Calculations on Ga₃O₄ (Fd3̄m, #227) (+1.6% uniaxial strain along [001], other dimensions held) with r2SCAN yield a DOS near EF (about ±0.4 eV) of 0.205 states/eV per atom, an energy relative to the unstrained structure of 2.082 meV atom⁻¹ and a uniaxial stress (+ tensile, − compressive) of 3.763 GPa.
With PBEsol, we obtain for VW₇N₈ (P3m1, #156) (-0.75% uniaxial strain along [0001]) a computed E_gap of 0.00 eV.
With LDA, we obtain for Ni₃Au₄ (Cm, #8) (spins alternating (010) planes) a net magnetization of 0.00 Bohr magnetons per atom.
Calculations on zirconium tetraiodide (P2/c, #13) (at 6 GPa) with LDA yield a hole eff. mass (directional harmonic avg.) of 0.383 m_e.
Calculations on GeBiSbSe₄ (R3m, #160) with rev-vdW-DF2 yield a mass per unit volume of 6.420 g/cc, a mean nearest-neighbour distance of 2.823 Å, a lattice constant a of 4.064 Å, a unit-cell edge length c of 39.02 Å and an average distance from the Ge site to its 3 nearest neighbors of 2.670 Å.
Calculations on Hf₂ZrMoN₄ (P4mm, #99) (at 6 GPa) with PBEsol yield a volume of 10.9 A^3/atom.
Calculations on a sheet of HfSSe (+1% biaxial strain in its plane) with r²SCAN+rVV10 yield a conduction band minimum below the vacuum level of 4.97 eV.
Calculations on Pt₂AgCu₅ (Cmmm, #65) (+1.5% biaxial strain in the (010) plane) with PBEsol yield a lattice constant a of 7.339 Å, a b of 7.427 Å, a unit-cell edge length c of 3.845 Å, a mass per unit volume of 12.93 g/cc, a mean nearest-neighbour distance of 2.582 Å and a smallest first-neighbour distance of silver of 2.610 Å.